Computed values

CrNi3Sb4 (space group P-3m1) by r²SCAN -> site-resolved magnetic moment (Cr) 3.36 Bohr magnetons
LaIr₂P₂ (lanthanum iridium phosphide) (space group P4/nmm) by r²SCAN -> elastic stiffness constant C11 285 GPa, elastic stiffness constant C12 140 GPa, elastic stiffness constant C13 129 GPa, elastic stiffness constant C33 304 GPa, elastic stiffness constant C44 99.9 GPa, elastic stiffness constant C66 100 GPa
K2Zn(NH2)4 (space group P-1) by r²SCAN -> mean Bader charge on potassium atoms 0.84 e, mean Bader charge on zinc atoms 1.10 e, mean Bader charge on nitrogen atoms -1.29 e, mean Bader charge on hydrogen atoms 0.30 e
intermetallic BaAu₁₀In₂ (space group Fmmm) by r²SCAN -> optical absorption per unit volume of a small spherical particle in water between 400 and 700 nm 23 μm²/μm³, optical absorption per unit volume of a small spherical particle in water between 700 and 1350 nm 3.0 μm²/μm³
Ba6Au5Sn (space group Immm) by r²SCAN -> minimum Ba–Au interatomic distance 3.44 Å, minimum Ba–Sn interatomic distance 3.54 Å
trizinc diantimonide (Zn₃Sb₂) (space group P-42₁m) by r²SCAN -> ΔHf -0.05 eV/atom; vs lab value: Zn3Sb2 (phase not stated): formation enthalpy -30.5 kJ/mol (298 K)
intermetallic Pt₉Zn₂Sn (space group P4/mmm) by r²SCAN -> minimum Pt–Zn interatomic distance 2.74 Å, shortest Pt–Pt bond length 2.75 Å, minimum Pt–Sn interatomic distance 2.78 Å
Yb2W2C3 (space group C2/m) by r²SCAN -> 5d-projected electron count per Yb site in the occupied bands 1.9, 4f-projected electron count per Yb site in the occupied bands 13.5, barycentre of the filled part of the Yb 4f band referenced to the Fermi energy -0.72 eV, 5d-projected electron count per W site in the occupied bands 4.7, barycentre of the filled part of the W 5d band referenced to the Fermi energy -3.57 eV, 2p-projected electron count per C site in the occupied bands 3.2
Sn₆NbOF₁₅ (space group Cc) by r²SCAN -> minimum Nb–O interatomic distance 1.78 Å, minimum Nb–F interatomic distance 1.93 Å, minimum Sn–F interatomic distance 2.05 Å
Ba5Au2O2 (space group C2/m) by r²SCAN+rVV10 -> Fermi-level density of states g(EF) in the presence of SOC 0.46 per eV per atom
Nb2AuGa (space group P4/mmm) by r²SCAN -> ε1 at 633 nm -1.9, dielectric loss factor ε″ at 633 nm wavelength 19
CaScHf₂N₄ (calcium scandium hafnium nitride) (space group Imma) by r²SCAN -> calculated Eg (with SOC) 0.00 eV